Simulation summary

| compound | case | method | remark | result |
|---|---|---|---|---|
| reaction [Ga(H$_2$O)$_6$]³⁺ + C$_6$H$_{12}$NO$_4$⁻ ⇌ [Ga(C$_6$H$_{12}$NO$_4$)(H$_2$O)$_2$]²⁺ + 4 H$_2$O in aqueous solution | ligand, in any protonation state: bicinate | ωB97M-V/SMD//B3LYP-D4 with no outer waters | this method missed its lab check; the method's mean absolute error on like measurements is 9.3 log units | log10 of the binding constant at 25 °C 25.0; standard Gibbs energy of reaction at 25 °C -143.0 kJ/mol |
| the aqueous equilibrium [Ce(C6H4O2)(H2O)7]⁺ + C6H4O2²⁻ ⇌ [Ce(C6H4O2)2(H2O)4]⁻ + 3 H2O | ligand, in any protonation state: catecholate | r²SCAN-D4/SMD//B3LYP-D4 with no outer waters | the same calculation in ωB97M-V/SMD missed its lab check; the method's mean absolute error on like measurements is 10.1 log units; Ce's f orbital was held fixed, which can move it by several kJ/mol | log10 of the binding constant at 25 °C 17.6 |